Crystal, Space group, Method, Remark, Electron band mass [mₑ]
lanthanum orthoantimonate (LaSbO₄), "Cmmm, no. 65", DFT (LDA), -, 0.38
Mo2S2SeTe, Cm, r²SCAN+rVV10, doubtful, 0.64
Sr₅Se₂S₂Te, "Cm, no. 8", r²SCAN+D4, doubtful, 0.40
BeAl₂SiAs₄, "I4̄2m, no. 121", DFT (r2SCAN), doubtful, 0.33